Calculated properties

* Co (space group Fd-3m): DFT (PBEsol) (remark: without LO-TO splitting) highest zone-center phonon 469 cm-1
* HgZnCl4, sheet: DFT (LDA) calculated band gap 2.35 eV
* Al2B2N3As (space group Amm2), cell parameters taken from Al2B2N3P: DFT (PBEsol) mean distance to the nearest neighbour 1.768 Å, mean distance from the As site to its 2 nearest neighbours 1.908 Å
* CdZrCSe (space group P3m1): DFT (PBEsol) volume 21.8 Å³/atom
* TiZrN2 (space group P-6m2), biaxially strained by +3% in the (10-10) plane, cell otherwise fixed: DFT (PBE) density of states within about 0.2 eV of the Fermi level 0.337 states/eV per atom, mean Fermi velocity 4.621 10⁵ m/s, energy relative to the unstrained cell 36.04 meV/atom, mean in-plane stress, positive in tension 16.05 GPa
* PbSrSn2O6 (space group P4/mmm): SevenNet-0 (machine-learned potential) (remark: without LO-TO splitting) highest zone-center phonon 696 cm-1
* GeSn3O4, two-dimensional crystal: DFT (PBEsol) mean distance to the nearest neighbour 2.109 Å, height between the outermost atoms 2.356 Å, lattice constant a 4.065 Å, lattice constant b 6.733 Å, mean distance from the Ge site to its 4 nearest neighbours 2.088 Å
* TiSnTe4 (space group P2/m): SCAN density of states within about 0.2 eV of the Fermi level 0.477 states/eV per atom
* WV3Se6Te2 (space group P3m1): rev-vdW-DF2 density 6.878 g/cm³, mean distance to the nearest neighbour 2.539 Å, lattice constant a 3.374 Å, lattice constant c 26.09 Å, mean distance from the V site to its 6 nearest neighbours 2.557 Å
* LiY3Pd2Cd2 (space group R-3m): SevenNet-0 (machine-learned potential) volume 24.1 Å³/atom
* AuCuIn2 (space group P-3m1): DFT (PBEsol) density of states within about 0.2 eV of the Fermi level 0.425 states/eV per atom, mean Fermi velocity 10.11 10⁵ m/s
* Pb2BiTaO6 (space group Amm2), biaxially strained by +1% in the (001) plane, cell otherwise fixed: DFT (PBEsol) hole mass (harmonic mean over directions) 0.594 m_e, energy relative to the unstrained cell 1.631 meV/atom, mean in-plane stress, positive in tension 1.908 GPa
* In3AlGaSb5 (space group Cm): MACE-MPA-0 (machine-learned potential) lowest optical phonon at the zone centre (negative if imaginary) 38.59 cm⁻¹
* AlB3N3P (space group Pmm2): PBE+D3(BJ) density of states within about 0.2 eV of the Fermi level 0.217 states/eV per atom
* B1 sodium iodide, +1.2% biaxial strain parallel to (001): MACE-MPA-0 (machine-learned potential) energy relative to the unstrained cell 0.943 meV/atom, mean in-plane stress, positive in tension 0.350 GPa
* Fe2Co3Pt (space group Cmmm): PET-OMat-S (machine-learned potential) volume 12.2 Å³/atom